rev-vdW-DF2 run on Si2Te3 [P-31m] finished: average volume per atom = 28 Å^3/atom
GGA-PBEsol run on CsSc4Se6 [P2/m] finished: calculated band gap = 0.0 eV
r2SCAN+U+rVV10 run on Cu5O5N [P-1], (001) surface finished: ionization potential = 5.1 eV
r²SCAN run on ZrFe4Al8 intermetallic [I4/mmm] finished: average volume per atom = 14 Å^3/atom
r²SCAN run on Ni2Ge [Pnma], (101) surface, no spin finished: workfunction = 4.8 eV
r2SCANh run on Ag2CdGeTe2Se2 [C2] finished: net magnetic moment μ = 0.0 μB/atom
r²SCAN run on CdCu2GeS2Te2(1 0 0) surface [C2] finished: ionization potential = 4.9 eV
r²SCAN run on Sc2Hf2ZrN5 (scandium hafnium zirconium nitride) [I4/mmm], (0 0 1)-oriented surface finished: workfunction = 1.8 eV
r²SCAN run on CdAl2Te4 [I-42m] finished: ΔEf = -0.6 eV/atom
r2SCAN+rVV10 run on MoCd8As15 (molybdenum cadmium arsenide) [P1] finished: ΔEf = 0.0 eV/atom
r²SCAN run on TlTa7O19 (thallium tantalum oxide) [P-6c2] finished: net magnetic moment μ = 0.0 μB/atom
r²SCAN run on As28KSc29Te14Zr6 [P-3] finished: D_calc = 4.81 g/cm3, energy relative to competing phases = 28 meV/atom, atomisation energy per atom = 4.84 eV/atom, N(EF) = 0.15 per eV per atom
r2SCANh run on Ge5Si3 [P-43m] finished: ΔEf = 0.0 eV/atom
r2SCAN+rVV10 run on Hg3GaF6 (mercury gallium fluoride) [R-3m] finished: net magnetic moment μ = 0.0 μB/atom
r²SCAN run on sapphire (Al2O3), (11-23)-oriented surface finished: E_surf = 2.2 J m⁻²; vs measured: Al2O3 (R-3c): mean surface energy = 1 J/m² (from equilibrium with liquid nickel, sessile drop)
HSE06 run on Ni5RuAl3Te [P4/nmm] finished: D_calc = 6.73 g/cm3, energy relative to competing phases = 108 meV/atom
HSE06 run on Ca3H4O8Si2V2 [I41/acd] finished: calculated band gap = 3.5 eV
r2SCAN+U run on AlCs2Mo4NiO16 [P-1] finished: bulk elastic modulus = 17 GPa
r2SCAN+rVV10 run on La2NaO8Rb4Ta [Cmce] finished: D_calc = 5.71 g/cm3, energy relative to competing phases = 61 meV/atom, atomisation energy per atom = 5.36 eV/atom
GGA-PBEsol run on W7Tc5Zn2Si22 (tungsten technetium zinc silicide) [Cmmm] finished: ΔEf = -0.5 eV/atom
r²SCAN run on As2Se7Sr10 [P21/c] finished: calculated band gap = 1.5 eV
r2SCAN+rVV10 run on Li16Zn8Al16Se39 (lithium zinc aluminum selenide) [P1], (1 0 0)-oriented surface finished: E_surf = 0.7 J m⁻²
r2SCAN+D4 run on Rh2BiSb (rhodium bismuth antimonide) [P21/m] finished: ΔEf = -0.4 eV/atom
r2SCAN+rVV10 run on Cd3AsTe2 [Cmc21] finished: D_calc = 5.78 g/cm3, energy relative to competing phases = 138 meV/atom, atomisation energy per atom = 2.26 eV/atom, N(EF) = 0.53 per eV per atom
r²SCAN run on Ni2B [I4/mcm], (211) surface finished: Ead of H using r²SCAN = -0.66 eV, ΔE_CH3* (r2SCAN) = 0.29 eV, difference in adsorption energy (H minus CH3) at the r2SCAN level = -0.95 eV
r²SCAN run on As2Ba3F2Mg [P-1] finished: shear elastic modulus = 17 GPa, modulus of elasticity = 45 GPa
r²SCAN run on Ni12Cu2Al13Ge2 (nickel copper aluminum germanide) [P-3m1] finished: D_calc = 6.23 g/cm3, energy relative to competing phases = 35 meV/atom, atomisation energy per atom = 4.62 eV/atom, N(EF) = 0.28 per eV per atom
r2SCAN+rVV10 run on Bi2S3Sb2 [R-3m] finished: D_calc = 6.48 g/cm3, energy relative to competing phases = 36 meV/atom, atomisation energy per atom = 3.13 eV/atom, N(EF) = 0.03 per eV per atom
r²SCAN run on Li2ScGe2 (lithium scandium germanide) [I4/mmm] finished: net magnetic moment μ = 0.0 μB/atom
r²SCAN run on 9M-BaIrO3 finished: ΔEf = -1.8 eV/atom
r²SCAN run on Rb4NaLi3O4 (rubidium sodium lithium oxide) [P-42m] finished: ΔEf = -1.4 eV/atom
r²SCAN run on KScHf3N5 (potassium scandium hafnium nitride) [R3m] finished: ΔEf = -1.8 eV/atom